Relaxed structures from a DFT study of O on C's site at the C core of the Frank partial of vacancy type in SiC (P63mc)

They can include metastable forms and reference structures, such as a clean host or a free molecule. Learned potentials proposed many of the starting structures, and made any amorphous part.

The defect in the dipole's cell (C359OSi360, charge +2), relaxed in r2SCAN:
720
Lattice="15.9459 -19.0004 0.0069 16.0182 19.0004 0.1043 0 0 12.3107" pbc="T T T"
C 17.714 -11.628 0.038
C 15.939 -9.073 0.035
C 14.206 -6.495 0.035
O 6.591 -0.005 0.039
Si 5.378 2.963 0.031
C 5.37 4.903 0.044
Si 21.262 -10.869 0.06
C 21.255 -8.987 0.061
Si 19.476 -8.427 0.055
Si 24.801 -8.036 0.068
C 19.487 -6.542 0.068
Si 15.992 -5.932 0.056
Si 21.242 -5.861 0.074
C 16.041 -4.062 0.08
C 21.259 -3.997 0.089
Si 17.805 -3.437 0.094
Si 12.564 -3.347 0.062
C 17.88 -1.565 0.128
C 12.674 -1.517 0.116
Si 10.957 -0.886 0.127
Si 16.143 -0.937 0.124
Si 21.362 -0.913 0.141
Si 14.388 1.547 0.145
C 8.952 2.866 0.106
C 14.286 3.405 0.123
C 19.487 3.421 0.139
Si 10.719 3.745 0.117
Si 21.243 3.986 0.139
Si 16.028 4.055 0.125
C 10.679 5.601 0.098
Si 7.113 5.763 0.074
C 21.27 5.848 0.105
C 16.005 5.928 0.109
Si 12.454 6.374 0.101
Si 17.767 6.569 0.108
C 7.125 7.662 0.07
C 12.467 8.251 0.089
C 17.767 8.463 0.091
Si 10.661 8.685 0.081
Si 15.99 9.077 0.089
C 10.665 10.564 0.068
C 10.987 0.9 0.18
C 16.122 0.928 0.151
Si 9.158 1.009 0.17
Si 19.538 1.55 0.199
C 21.273 0.916 0.289
C 8.034 -3.434 1.434
C 25.258 0.461 1.356
C 16.768 -16.746 1.522
C 13.226 -14.039 1.524
Si 15.022 -13.485 1.542
C 9.729 -11.108 1.525
Si 13.285 -10.829 1.547
C 7.949 -8.406 1.506
Si 11.523 -8.165 1.535
C 11.533 -6.281 1.538
C 6.173 -5.702 1.503
Si 7.998 -5.336 1.486
C 2.63 -2.898 1.49
Si 4.443 -2.291 1.511
Si 24.23 -1.104 1.542
Si 0.769 0.332 1.491
Si 27.18 0.53 1.499
Si 2.639 2.895 1.535
C 18.606 -14.187 1.562
Si 20.387 -13.486 1.584
C 15.04 -11.569 1.559
C 20.396 -11.57 1.594
Si 18.601 -10.983 1.581
C 18.6 -9.088 1.589
C 13.271 -8.937 1.555
C 23.927 -8.743 1.606
Si 16.832 -8.454 1.58
Si 22.121 -8.298 1.603
C 16.851 -6.567 1.594
C 22.123 -6.432 1.611
Si 18.617 -5.934 1.608
Si 13.355 -5.844 1.571
Si 23.87 -5.707 1.604
C 18.654 -4.063 1.628
C 13.411 -3.993 1.598
C 23.849 -3.888 1.6
Si 15.197 -3.423 1.619
Si 20.404 -3.402 1.635
Si 9.861 -3.076 1.575
Si 25.501 -2.975 1.598
C 29.113 -2.933 1.583
C 4.391 -0.342 1.561
C 30.885 -0.304 1.579
Si 6.137 0.373 1.55
C 6.287 2.349 1.606
C 27.358 2.519 1.583
Si 29.176 3.026 1.605
Si 8.012 3.315 1.635
Si 23.871 3.795 1.582
C 8.017 5.219 1.624
C 23.928 5.642 1.595
C 13.365 5.836 1.643
Si 25.749 5.994 1.613
Si 9.771 6.101 1.632
Si 15.122 6.534 1.644
Si 20.41 6.502 1.642
C 9.795 7.981 1.622
Si 7.982 8.383 1.609
C 15.122 8.421 1.63
C 20.415 8.386 1.626
Si 23.993 8.702 1.614
Si 13.329 8.941 1.625
Si 18.653 9.072 1.629
C 13.322 10.841 1.61
C 18.643 10.975 1.617
Si 11.513 11.3 1.605
Si 22.201 11.382 1.618
Si 16.858 11.632 1.613
C 11.5 13.215 1.595
C 16.846 13.557 1.601
Si 13.22 14.088 1.592
Si 18.636 14.174 1.607
Si 14.97 16.756 1.583
C 15.281 -1.557 1.653
C 20.496 -1.543 1.672
C 9.965 -1.239 1.715
Si 13.557 -0.924 1.653
Si 18.739 -0.937 1.671
C 13.553 0.918 1.679
C 18.694 0.927 1.726
Si 11.812 1.495 1.691
Si 16.959 1.561 1.692
C 11.665 3.309 1.657
C 16.89 3.437 1.667
C 22.086 3.358 1.683
Si 13.404 3.986 1.657
Si 18.637 4.053 1.673
C 18.635 5.93 1.65
C 8.748 -0.234 1.898
Si 22.165 1.513 1.867
C 7.428 -0.728 2.333
Si 24.474 1.272 2.84
Si 7.203 -2.565 2.906
C 14.03 -16.691 3.039
Si 8.861 -7.894 3.049
C 8.86 -6.003 3.028
Si 5.318 -4.962 3.041
C 5.36 -2.996 3.019
C 1.672 -0.317 3.048
Si 15.855 -16.091 3.061
C 15.904 -14.168 3.081
Si 17.698 -13.542 3.099
Si 12.376 -13.303 3.064
C 17.714 -11.628 3.115
C 12.383 -11.391 3.082
Si 15.939 -10.966 3.103
Si 21.26 -10.869 3.138
Si 10.639 -10.586 3.067
C 15.939 -9.073 3.113
C 21.254 -8.988 3.138
C 10.61 -8.696 3.071
Si 14.184 -8.372 3.1
Si 19.475 -8.426 3.133
Si 24.801 -8.036 3.145
C 14.206 -6.495 3.112
C 19.486 -6.542 3.146
C 24.804 -6.167 3.142
Si 15.992 -5.932 3.133
Si 10.688 -5.613 3.082
Si 26.525 -5.266 3.141
C 10.741 -3.751 3.107
Si 12.579 -3.359 3.142
Si 22.996 -3.314 3.137
C 26.497 -3.337 3.135
Si 28.158 -2.334 3.117
C 23.159 -1.418 3.111
C 28.055 -0.271 3.064
Si 3.474 0.329 3.064
Si 29.946 0.357 3.111
C 3.548 2.26 3.086
Si 5.341 2.986 3.105
C 24.691 3.09 3.102
Si 26.536 3.32 3.129
C 5.356 4.912 3.127
Si 23.069 6.32 3.145
C 7.123 7.661 3.148
C 10.665 10.563 3.145
Si 14.175 11.552 3.147
C 14.151 13.494 3.134
C 19.536 13.508 3.142
Si 15.928 14.187 3.137
C 15.901 16.118 3.127
Si 17.714 16.754 3.134
Si 21.241 -5.861 3.152
C 16.041 -4.062 3.156
C 21.258 -3.997 3.167
Si 17.805 -3.437 3.17
C 17.879 -1.565 3.202
C 12.721 -1.531 3.198
Si 11.027 -0.901 3.217
Si 16.142 -0.938 3.197
Si 21.362 -0.913 3.218
C 11.045 0.892 3.247
C 16.12 0.927 3.225
Si 14.386 1.545 3.216
C 8.966 2.847 3.183
C 14.286 3.404 3.198
C 19.487 3.42 3.217
Si 10.732 3.747 3.19
Si 21.244 3.986 3.217
Si 16.029 4.054 3.202
C 26.596 5.242 3.151
C 10.68 5.599 3.175
Si 7.106 5.762 3.151
C 21.27 5.847 3.184
C 16.005 5.927 3.186
Si 12.456 6.375 3.178
Si 17.767 6.568 3.186
C 23.074 8.194 3.152
C 12.467 8.251 3.166
C 17.767 8.463 3.17
Si 10.66 8.684 3.158
Si 21.319 8.942 3.164
Si 15.99 9.077 3.167
C 21.304 10.835 3.157
C 15.976 10.982 3.154
Si 19.539 11.58 3.154
Si 9.251 1.019 3.331
Si 19.539 1.55 3.276
C 21.274 0.916 3.366
C 25.257 0.461 4.434
Si 7.996 -5.276 4.541
C 8.043 -3.387 4.456
C 16.758 -16.745 4.605
C 18.6 -14.182 4.643
C 13.227 -14.039 4.602
Si 15.022 -13.485 4.62
C 15.04 -11.569 4.637
C 9.729 -11.108 4.604
Si 13.285 -10.829 4.625
C 13.273 -8.938 4.634
C 7.947 -8.406 4.586
Si 11.525 -8.168 4.617
C 11.539 -6.288 4.623
C 6.179 -5.685 4.574
Si 9.861 -3.062 4.639
C 2.633 -2.891 4.565
Si 4.457 -2.298 4.56
Si 24.23 -1.104 4.619
C 4.427 -0.33 4.598
Si 0.746 0.333 4.578
Si 6.157 0.416 4.621
Si 27.179 0.53 4.577
C 6.295 2.355 4.646
Si 2.623 2.904 4.618
Si 20.381 -13.481 4.664
C 20.393 -11.567 4.673
Si 18.599 -10.981 4.659
C 18.599 -9.088 4.667
C 23.927 -8.743 4.684
Si 16.831 -8.453 4.658
Si 22.121 -8.297 4.68
C 16.85 -6.566 4.672
C 22.122 -6.432 4.689
Si 18.616 -5.933 4.685
Si 13.357 -5.847 4.653
Si 23.87 -5.707 4.681
C 18.653 -4.062 4.706
C 13.419 -3.997 4.681
C 23.848 -3.888 4.678
Si 15.202 -3.424 4.7
Si 20.403 -3.402 4.712
Si 25.501 -2.974 4.676
C 29.11 -2.934 4.662
C 15.297 -1.56 4.735
C 20.495 -1.543 4.749
Si 13.578 -0.927 4.739
Si 18.738 -0.937 4.748
C 30.873 -0.304 4.663
C 27.358 2.518 4.661
Si 29.176 3.026 4.684
Si 8.028 3.321 4.709
C 11.671 3.31 4.732
C 16.891 3.436 4.743
Si 23.871 3.795 4.66
Si 13.409 3.987 4.734
C 8.018 5.217 4.697
C 23.928 5.642 4.674
C 13.366 5.836 4.72
C 18.636 5.93 4.728
Si 25.749 5.994 4.691
Si 9.774 6.101 4.709
Si 15.124 6.535 4.722
Si 20.411 6.502 4.721
C 9.795 7.981 4.699
Si 7.981 8.383 4.685
C 15.122 8.421 4.708
C 20.415 8.386 4.706
Si 23.992 8.704 4.694
Si 13.329 8.941 4.703
Si 18.654 9.074 4.707
C 13.321 10.841 4.688
C 18.645 10.978 4.695
Si 11.513 11.3 4.682
Si 22.206 11.398 4.692
Si 16.86 11.633 4.691
C 11.5 13.214 4.673
C 16.848 13.559 4.678
Si 13.219 14.088 4.67
Si 18.642 14.176 4.679
Si 14.965 16.756 4.663
C 10.025 -1.224 4.773
C 13.569 0.917 4.76
C 18.695 0.926 4.801
Si 11.835 1.497 4.777
Si 16.96 1.56 4.767
C 22.086 3.358 4.761
Si 18.638 4.053 4.751
C 8.839 -0.176 4.899
Si 22.164 1.513 4.946
C 7.497 -0.672 5.208
Si 7.23 -2.546 5.925
Si 24.474 1.273 5.918
C 14.028 -16.691 6.12
Si 15.852 -16.089 6.143
Si 12.375 -13.302 6.142
Si 10.638 -10.583 6.146
C 10.608 -8.692 6.15
Si 8.859 -7.878 6.121
C 8.855 -5.982 6.094
Si 5.329 -4.948 6.108
C 5.378 -2.97 6.08
C 1.687 -0.314 6.117
C 28.053 -0.271 6.144
Si 3.494 0.341 6.137
C 15.902 -14.167 6.161
Si 17.695 -13.54 6.181
C 17.712 -11.627 6.194
C 12.383 -11.389 6.16
Si 15.938 -10.965 6.181
Si 21.26 -10.867 6.215
C 15.939 -9.073 6.191
C 21.254 -8.986 6.216
Si 14.184 -8.372 6.179
Si 19.475 -8.426 6.21
Si 24.801 -8.036 6.223
C 14.206 -6.495 6.193
C 19.485 -6.541 6.223
C 24.804 -6.167 6.22
Si 15.992 -5.932 6.213
Si 21.241 -5.861 6.229
Si 10.684 -5.601 6.157
Si 26.525 -5.266 6.219
C 16.042 -4.062 6.238
C 21.258 -3.996 6.245
C 10.742 -3.738 6.181
Si 12.58 -3.356 6.22
Si 17.806 -3.438 6.25
Si 22.996 -3.314 6.215
C 26.497 -3.338 6.214
Si 28.157 -2.334 6.196
C 23.158 -1.418 6.189
Si 29.942 0.357 6.193
C 3.553 2.264 6.159
Si 5.343 2.976 6.188
C 24.691 3.09 6.18
Si 26.536 3.32 6.207
C 5.361 4.905 6.197
C 26.596 5.242 6.229
Si 7.107 5.765 6.226
Si 23.069 6.321 6.223
C 7.123 7.663 6.222
C 23.074 8.196 6.231
C 12.467 8.251 6.244
C 17.767 8.464 6.247
Si 10.66 8.685 6.236
Si 21.32 8.947 6.24
Si 15.991 9.078 6.244
C 10.665 10.564 6.222
C 21.307 10.842 6.232
C 15.977 10.983 6.231
Si 14.176 11.553 6.225
Si 19.544 11.586 6.23
C 14.152 13.495 6.212
C 19.543 13.517 6.218
Si 15.931 14.189 6.214
C 15.905 16.121 6.204
Si 17.721 16.757 6.209
C 17.884 -1.566 6.283
C 12.734 -1.529 6.278
Si 11.042 -0.893 6.296
Si 16.149 -0.939 6.279
Si 21.361 -0.913 6.296
C 11.05 0.9 6.325
C 16.131 0.926 6.302
Si 14.401 1.546 6.294
C 8.965 2.842 6.254
C 14.291 3.405 6.275
C 19.486 3.42 6.295
Si 10.736 3.745 6.266
Si 21.243 3.986 6.295
Si 16.031 4.055 6.279
C 10.681 5.599 6.25
C 21.27 5.847 6.261
C 16.007 5.928 6.263
Si 12.458 6.375 6.256
Si 17.768 6.57 6.263
C 21.272 0.916 6.444
Si 9.244 1.003 6.41
Si 19.536 1.549 6.354
C 8.042 -3.358 7.525
C 25.257 0.461 7.512
C 6.181 -5.676 7.648
Si 7.994 -5.257 7.604
C 2.64 -2.888 7.638
Si 4.465 -2.29 7.626
C 16.765 -16.744 7.683
C 18.604 -14.183 7.721
C 13.226 -14.038 7.681
Si 15.021 -13.484 7.699
Si 20.384 -13.482 7.742
C 15.039 -11.568 7.716
C 20.395 -11.567 7.748
C 9.729 -11.106 7.681
Si 18.6 -10.981 7.737
Si 13.284 -10.827 7.703
C 18.599 -9.088 7.745
C 13.27 -8.936 7.712
Si 16.832 -8.453 7.736
C 7.949 -8.397 7.662
Si 11.522 -8.162 7.694
C 11.533 -6.279 7.702
Si 13.354 -5.843 7.732
Si 9.861 -3.041 7.71
C 29.113 -2.933 7.74
Si 24.23 -1.103 7.697
C 4.421 -0.324 7.666
C 30.881 -0.303 7.739
Si 0.761 0.334 7.657
Si 27.178 0.53 7.656
C 6.297 2.362 7.725
C 27.358 2.519 7.74
Si 2.633 2.903 7.703
Si 23.871 3.795 7.737
Si 13.22 14.089 7.748
Si 14.969 16.757 7.741
C 23.927 -8.742 7.761
Si 22.121 -8.297 7.758
C 16.851 -6.566 7.751
C 22.122 -6.432 7.766
Si 18.617 -5.933 7.764
Si 23.87 -5.707 7.759
C 18.653 -4.062 7.785
C 13.413 -3.994 7.763
C 23.848 -3.888 7.755
Si 15.199 -3.423 7.78
Si 20.403 -3.402 7.791
Si 25.501 -2.974 7.754
C 15.298 -1.56 7.816
C 20.496 -1.543 7.829
C 10.02 -1.206 7.838
Si 13.579 -0.924 7.821
Si 18.738 -0.937 7.829
Si 6.122 0.439 7.821
C 13.585 0.919 7.832
Si 11.857 1.504 7.845
Si 16.958 1.56 7.85
Si 29.175 3.027 7.763
Si 8.037 3.332 7.783
C 11.678 3.316 7.806
C 16.889 3.436 7.823
C 22.086 3.358 7.839
Si 13.413 3.99 7.811
Si 18.637 4.053 7.829
C 8.018 5.226 7.769
C 23.928 5.642 7.751
C 13.369 5.839 7.797
C 18.636 5.93 7.805
Si 25.748 5.995 7.769
Si 9.776 6.104 7.785
Si 15.125 6.536 7.799
Si 20.41 6.503 7.797
C 9.796 7.982 7.775
Si 7.982 8.384 7.762
C 15.123 8.423 7.785
C 20.415 8.388 7.781
Si 23.993 8.709 7.77
Si 13.33 8.942 7.78
Si 18.654 9.076 7.783
C 13.322 10.842 7.766
C 18.646 10.98 7.771
Si 11.513 11.301 7.76
Si 22.208 11.404 7.767
Si 16.861 11.635 7.767
C 11.5 13.215 7.751
C 16.851 13.561 7.755
Si 18.646 14.18 7.754
C 18.693 0.927 7.882
C 8.823 -0.132 7.968
Si 22.163 1.513 8.023
C 7.455 -0.661 8.298
Si 7.206 -2.513 8.976
Si 24.473 1.272 8.996
C 5.376 -2.978 9.15
C 14.03 -16.69 9.197
Si 15.856 -16.089 9.221
C 15.904 -14.167 9.238
Si 12.375 -13.301 9.22
C 12.382 -11.388 9.237
Si 10.636 -10.581 9.223
C 10.605 -8.688 9.227
Si 8.857 -7.874 9.198
C 8.848 -5.966 9.17
Si 10.681 -5.588 9.236
Si 5.327 -4.946 9.178
C 1.697 -0.314 9.196
C 28.055 -0.271 9.221
Si 3.52 0.329 9.23
C 3.568 2.263 9.24
Si 17.698 -13.541 9.259
C 17.714 -11.627 9.271
Si 15.938 -10.965 9.259
Si 21.261 -10.868 9.292
C 15.939 -9.073 9.269
C 21.254 -8.987 9.294
Si 14.184 -8.371 9.256
Si 19.475 -8.426 9.288
Si 24.801 -8.036 9.301
C 14.205 -6.494 9.271
C 19.486 -6.542 9.301
C 24.804 -6.167 9.297
Si 15.992 -5.932 9.291
Si 21.241 -5.861 9.307
Si 26.525 -5.266 9.296
C 16.041 -4.062 9.317
C 21.259 -3.996 9.323
C 10.72 -3.72 9.266
Si 17.805 -3.437 9.328
Si 12.569 -3.347 9.301
Si 22.996 -3.314 9.293
C 26.497 -3.337 9.291
Si 28.158 -2.333 9.273
C 23.159 -1.418 9.267
Si 29.947 0.358 9.27
C 8.985 2.882 9.318
Si 5.363 2.988 9.28
C 24.69 3.09 9.257
Si 26.535 3.321 9.285
Si 10.74 3.754 9.341
C 5.364 4.915 9.274
C 26.596 5.243 9.306
C 10.688 5.606 9.328
Si 7.111 5.769 9.304
C 21.271 5.848 9.338
C 16.005 5.928 9.342
Si 23.069 6.321 9.3
Si 12.459 6.377 9.333
Si 17.767 6.569 9.341
C 7.124 7.666 9.3
C 23.074 8.196 9.306
C 12.469 8.253 9.321
C 17.767 8.464 9.324
Si 10.662 8.686 9.313
Si 21.32 8.946 9.315
Si 15.991 9.078 9.322
C 10.666 10.565 9.3
C 21.307 10.843 9.306
C 15.978 10.984 9.308
Si 14.177 11.553 9.302
Si 19.543 11.586 9.307
C 14.154 13.496 9.289
C 19.544 13.517 9.295
Si 15.933 14.191 9.291
C 15.911 16.121 9.282
Si 17.73 16.759 9.288
C 17.881 -1.565 9.363
C 12.718 -1.522 9.357
Si 11.021 -0.875 9.365
Si 16.144 -0.938 9.361
Si 21.362 -0.913 9.374
C 11.086 0.913 9.381
C 16.122 0.927 9.387
Si 9.292 1.059 9.437
Si 14.388 1.546 9.381
Si 19.537 1.55 9.433
C 14.285 3.405 9.357
C 19.486 3.42 9.373
Si 21.243 3.986 9.372
Si 16.028 4.055 9.359
C 21.273 0.916 9.522
C 8.002 -3.319 10.632
C 25.257 0.461 10.589
C 7.948 -8.401 10.737
C 6.175 -5.685 10.726
Si 7.989 -5.285 10.692
C 2.653 -2.888 10.718
Si 4.482 -2.27 10.69
C 4.524 -0.334 10.699
Si 0.767 0.332 10.732
Si 27.18 0.53 10.733
C 16.769 -16.745 10.759
C 18.607 -14.185 10.799
C 13.226 -14.038 10.757
Si 15.022 -13.484 10.776
Si 20.389 -13.485 10.822
C 15.039 -11.568 10.793
C 20.397 -11.569 10.828
C 9.729 -11.107 10.758
Si 18.602 -10.982 10.815
Si 13.284 -10.828 10.78
C 18.6 -9.088 10.822
C 13.27 -8.936 10.789
C 23.927 -8.743 10.839
Si 16.833 -8.454 10.813
Si 22.121 -8.297 10.836
Si 11.522 -8.162 10.769
C 16.851 -6.567 10.828
C 22.123 -6.432 10.844
C 11.532 -6.278 10.775
Si 18.617 -5.934 10.841
Si 13.354 -5.842 10.808
Si 23.87 -5.707 10.837
C 13.409 -3.992 10.838
C 23.849 -3.888 10.833
Si 9.833 -3.007 10.791
Si 25.501 -2.975 10.831
C 29.114 -2.933 10.817
Si 24.23 -1.103 10.775
C 30.884 -0.303 10.816
Si 6.501 0.426 10.786
C 6.351 2.394 10.787
C 27.358 2.519 10.817
Si 2.641 2.898 10.777
Si 29.176 3.027 10.84
Si 23.871 3.795 10.815
C 8.029 5.239 10.848
C 23.928 5.642 10.828
Si 25.748 5.995 10.846
Si 7.983 8.383 10.841
Si 23.993 8.705 10.846
C 13.322 10.842 10.844
C 18.645 10.977 10.846
Si 11.513 11.301 10.838
Si 22.205 11.391 10.843
Si 16.86 11.635 10.845
C 11.501 13.215 10.828
C 16.852 13.562 10.832
Si 13.22 14.089 10.825
Si 18.646 14.182 10.828
Si 14.971 16.757 10.818
C 18.654 -4.063 10.862
Si 15.196 -3.422 10.857
Si 20.404 -3.402 10.868
C 15.284 -1.557 10.896
C 20.496 -1.543 10.906
C 9.911 -1.153 10.88
Si 13.561 -0.921 10.9
Si 18.739 -0.937 10.907
C 8.755 0.05 10.911
C 13.559 0.921 10.926
Si 11.816 1.494 10.94
Si 16.958 1.561 10.928
Si 8.041 3.349 10.854
C 11.662 3.31 10.896
C 16.889 3.437 10.901
C 22.086 3.358 10.916
Si 13.403 3.985 10.894
Si 18.637 4.054 10.907
C 13.365 5.836 10.876
C 18.635 5.93 10.883
Si 9.778 6.108 10.863
Si 15.122 6.535 10.877
Si 20.41 6.503 10.874
C 9.798 7.985 10.853
C 15.122 8.422 10.863
C 20.415 8.387 10.858
Si 13.329 8.942 10.858
Si 18.654 9.073 10.859
C 18.694 0.927 10.96
Si 22.164 1.513 11.1
Si 24.474 1.273 12.073
Si 7.166 -2.936 12.211
C 14.031 -16.691 12.273
Si 15.856 -16.09 12.295
C 15.905 -14.167 12.315
Si 17.699 -13.542 12.334
Si 12.375 -13.302 12.297
C 12.382 -11.389 12.314
Si 15.939 -10.966 12.336
Si 10.638 -10.584 12.3
C 10.607 -8.693 12.303
Si 14.184 -8.372 12.333
Si 8.859 -7.886 12.275
C 8.849 -5.985 12.25
Si 10.679 -5.595 12.306
Si 5.305 -5.016 12.271
C 10.718 -3.72 12.329
C 5.346 -2.993 12.257
Si 28.159 -2.333 12.35
C 23.159 -1.418 12.344
C 1.715 -0.316 12.261
C 28.056 -0.271 12.297
Si 3.559 0.319 12.269
Si 29.947 0.357 12.345
C 3.579 2.254 12.309
C 24.691 3.09 12.335
C 24.804 -6.167 12.375
Si 26.525 -5.266 12.374
Si 22.996 -3.314 12.37
C 26.498 -3.337 12.368
Si 26.536 3.32 12.362
C 26.596 5.242 12.384
Si 23.069 6.32 12.377
C 23.074 8.195 12.384
Si 21.319 8.942 12.394
C 21.305 10.838 12.385
C 15.977 10.983 12.385
Si 14.176 11.553 12.38
Si 19.535 11.571 12.386
C 14.153 13.495 12.367
C 19.525 13.504 12.376
Si 15.932 14.19 12.369
C 15.911 16.121 12.358
Si 17.732 16.758 12.361
